1. Si2N2O, recoiling N atom, sinoite structure, axes c < b < a, bonded to 3 Si, 200-atom cell at 0 K, kicked about 3° off [010], 26° from pointing at a bonded neighbour, on a line that passes 0.6 Å from the N atom 2.8 Å ahead, one trajectory after a recoil of 27.1 eV: HSE06 on r2SCAN geometries (remark: not checked against measurements) stored energy E_stored of the displacement damage after structural relaxation 7.24 eV